DFT results

We ran PBE on hafnium zirconium selenide (Hf2ZrSe6) [Immm] (remark: doubtful: it includes the strain energy of another functional's geometry) and found that its formation enthalpy is -1.00 eV atom⁻¹.
We ran MS2 on B5P3As2 [R3m] (remark: doubtful: it includes the strain energy of another functional's geometry) and found that its formation enthalpy is -0.35 eV atom⁻¹.